Simulation summary

1. NOY₄(210) (P2₁/m): learned potential, on a structure that it relaxed and DFT didn't MLIP adsorption energy of N (MLIP-relaxed structure, no DFT relaxation) -3.79 eV